| Compound | Space group | Theory | Result |
|---|---|---|---|
| KLaPo2 | No. 166 | r2SCAN + SOC | valence-band spin-splitting energy 0.00 meV; k-linear spin-splitting coefficient of the valence band 0.00 eV Å; conduction-band spin splitting Δ_c 0.00 meV; spin-splitting coefficient α_CB 0.00 eV Å |
| SrS | Pm-3m | r2SCAN + SOC | valence-band spin-splitting energy 0.00 meV; k-linear spin-splitting coefficient of the valence band 0.00 eV Å; conduction-band spin splitting Δ_c 0.00 meV; spin-splitting coefficient α_CB 0.00 eV Å |
| RbLaCdS3 | No. 63 | r2SCAN + SOC | valence-band spin-splitting energy 0.00 meV; k-linear spin-splitting coefficient of the valence band 0.00 eV Å; conduction-band spin splitting Δ_c 0.00 meV; spin-splitting coefficient α_CB 0.00 eV Å |
| GeOSe | Cc | r2SCAN + SOC | valence-band spin-splitting energy 7 meV; k-linear spin-splitting coefficient of the valence band 0.16 eV Å; conduction-band spin splitting Δ_c 7 meV; spin-splitting coefficient α_CB 0.22 eV Å |
| CH3Br | No. 36 | r2SCAN + SOC | valence-band spin-splitting energy 59 meV; conduction-band spin splitting Δ_c 27 meV |
| Li2CaP2O7 | No. 155 | r2SCAN + SOC | valence-band spin-splitting energy 8 meV; conduction-band spin splitting Δ_c 0.00 meV |
| Sr3H5At | No. 63 | r2SCAN + SOC | valence-band spin-splitting energy 0.00 meV; k-linear spin-splitting coefficient of the valence band 0.00 eV Å; conduction-band spin splitting Δ_c 0.00 meV; spin-splitting coefficient α_CB 0.00 eV Å |
| AgCuAs2O6 | No. 15 | r2SCAN + SOC | valence-band spin-splitting energy 0.00 meV; k-linear spin-splitting coefficient of the valence band 0.00 eV Å; conduction-band spin splitting Δ_c 0.00 meV; spin-splitting coefficient α_CB 0.00 eV Å |